r2SCAN+D3(BJ) gives tetragonal ZnAuAgSiTe₄ (space group I-4) (remark: doubtful: it includes the strain energy of another functional's geometry) a mixing energy relative to Au₂ZnSiTe₄ and Ag₂ZnSiTe₄ in the I-42m structure of 1.308 meV atom⁻¹.